Calculated properties

We ran DD-PBE0 on HSE06 geometries on a defect pair of a substitutional Mg impurity at the Si site and a substitutional Sc impurity at the Si site (MgSi–ScSi) in 4H-silicon carbide (4H polytype, charge 0, spin 3/2, on the hexagonal site of Si and the quasi-cubic site of Si, about Cs symmetry, nucleus: C with 2 Si at 1.82 Å, 1 Mg at 2.08 Å and 1 Sc at 2.10 Å, with the most spin) (remark: the ground state is unsure) and found that its isotropic ¹³C hyperfine coupling constant is 12.4 MHz, its axial component b of the carbon-13 hyperfine tensor (A∥ = a + 2b) is 16.9 MHz and its N↑ − N↓ in the atom's Voronoi cell is 0.587 electrons.

We ran DD-PBE0 on HSE06 geometries on substitutional Ga (GaC) in cubic diamond (carbon) (charge 0, spin 1/2, about C3v symmetry, nucleus: C with 4 C at 1.52 to 1.56 Å, 4.17 Å from the atom with the most spin, mean of 3 alike) and found that its isotropic ¹³C hyperfine coupling constant is 2.26 MHz, its axial component b of the carbon-13 hyperfine tensor (A∥ = a + 2b) is 2.53 MHz and its N↑ − N↓ in the atom's Voronoi cell is 0.016 electrons.